DFT results

We ran r2SCANh on Zn8Ge6IrNbO24 (P-1) and found that its computed band gap is 1.84 eV.
When Bi12HfO20 (P1) is calculated with HSE, the computed band gap is 3.50 eV.
When Ni3RhSe8 (R-3) is calculated with r²SCAN, the computed band gap is 0.00 eV.
When Hg7SnP4Br6 (P213) is calculated with r2SCAN+rVV10, the computed band gap is 2.22 eV.
We ran r2SCAN+rVV10 on La3GeTe2 (I4/mmm) and found that its computed band gap is 0.00 eV.
We ran HSE on CoAl32N31 (P-43m) and found that its computed band gap is 2.18 eV.
We ran HSE on LiBaLaWO6 (P31c) and found that its computed band gap is 5.00 eV.
When CdAl4As2Se4 (C222) is calculated with G0W0 with spin-orbit coupling, the computed band gap is 2.80 eV.
We ran r2SCAN+rVV10 on KPtIn3 (P4/nmm) and found that its computed band gap is 0.00 eV.
When Ga10Se13 (R3) is calculated with HSE, the computed band gap is 2.47 eV.
We ran r²SCAN on Li17Zr9N17 (R3m) and found that its computed band gap is 1.06 eV.
We ran LDA on Ni3Ru2Al6 (Immm) and found that its computed band gap is 0.00 eV.
We ran HSE on CaSb2O4 (P42/mbc) and found that its computed band gap is 3.61 eV.
When SbAsTe3 (R3m) is calculated with evGW0, the computed band gap is 0.32 eV.
When BaAc3SbTe3 (P4/mmm) is calculated with r2SCAN+rVV10, the computed band gap is 0.00 eV.
When KCa5Sb3 (P4/nmm) is calculated with HSE, the computed band gap is 0.35 eV.
We ran r2SCAN+rVV10 on KSrCaYTe4 (P2/m) and found that its computed band gap is 1.76 eV.
We ran r2SCAN0 on monoclinic yttrium oxide and found that its computed band gap is 6.76 eV. Experiment gives Y2O3 (cubic, Ia-3) a band gap of 5.6 eV.
We ran r²SCAN on Ni8O7 (P-3m1) and found that its computed band gap is 1.49 eV.
When SnMoO4 (P213) is calculated with r2SCAN+U+rVV10, the computed band gap is 3.13 eV.
When ordered MgTe0.25Se0.5S0.25 (Pmm2) is calculated with DD-r2SCANH with spin-orbit coupling, the computed band gap is 3.18 eV.
We ran HSE on KBaSrYTi4O12 (Imm2) and found that its computed band gap is 3.77 eV.
When CaAl2As2 (R-3m) is calculated with HSE, the computed band gap is 0.73 eV.
When MgInAsTe (P3m1) is calculated with HSE, the computed band gap is 0.60 eV.
When K6Si2H5S4F (C2) is calculated with HSE, the computed band gap is 4.90 eV.
We ran HSE on Cu6GeSi2S9 (Imm2) and found that its computed band gap is 0.81 eV.
When TlCl (Cmcm) is calculated with r2SCAN+rVV10, the computed band gap is 2.58 eV. In the lab, TlCl (cubic, Pm-3m) shows a band gap of 3.2 eV.
We ran HSE on MgIn2Te4 (I-4) and found that its computed band gap is 2.03 eV.
We ran HSEsol on Hg26SiCS26 (F-43m) (no spin) and found that its computed band gap is 0.18 eV.
We ran HSE on Au2MoO4 (P4/nbm) and found that its computed band gap is 1.77 eV.
When GaReO5 (P212121) is calculated with r²SCAN, the computed band gap is 3.21 eV.
We ran HSE on BiAs3O6 (P-1) and found that its computed band gap is 3.90 eV.